First-principles data

## Hf2Ni3Cu4(001) slab in C2/m, 12.0 Å film
PBEsol results
surface energy: 1.9 J/m2

## ordered NbW0.5Mo1.5(010) slab in Cmmm, 20.2 Å film
PBEsol results
surface energy: 3.1 J/m2